DFT results

r2SCAN + Landauer transport gives the D023 Al3Zr(114) / 7.7 O atoms per nm² / D023 Al3Zr(114) junction (bottom layer named first, in-plane close-packed rows parallel, upper lead aligned with lower lead) (remark: this method missed its lab check on sharp joins of pure metals; an idealized interface) a specific resistance of 2.57 fΩ m², a mean electron reflectivity of 49.5 % and a Landauer–Büttiker conductance per unit area of 0.1926 ×10¹⁵ S/m². LAK + Landauer transport gives a junction of two fcc Ir(111) electrodes with 27.8 O atoms per nm² between them (stack order from bottom to top, close-packed directions parallel, twin-related electrodes) (remark: the same calculation in r2SCAN missed its lab check on sharp joins of pure metals; an idealized interface) a specific resistance of 1.09 fΩ m², a mean electron reflectivity of 66.9 % and a Landauer–Büttiker conductance per unit area of 0.6158 ×10¹⁵ S/m². LAK + Landauer transport predicts that the asymmetric 40.5° grain boundary (5 -14 3)/(-5 -13 6) (Σ23) in fcc Al (remark: the same calculation in r2SCAN missed its lab check) has a specific resistance of 0.418 fΩ m², a mean electron reflectivity seen from the (5 $\bar{1}$4 3) grain of 37.5 %, a mean electron reflectivity seen from the ($\bar{5}$ $\bar{1}$3 6) grain of 36.4 % and a Landauer–Büttiker conductance per unit area of 0.8839 ×10¹⁵ S/m². PBEsol + Landauer transport predicts that the asymmetric 43.2° grain boundary (5 -8 4)/(-10 -2 1) (Σ35) in bcc Mo (remark: the same calculation in r2SCAN missed its lab check; may not be converged) has a specific resistance of 0.908 fΩ m², a mean electron reflectivity seen from the (5 $\bar{8}$ 4) grain of 52.8 %, a mean electron reflectivity seen from the ($\bar{1}$0 $\bar{2}$ 1) grain of 53.8 % and a Landauer–Büttiker conductance per unit area of 0.5867 ×10¹⁵ S/m².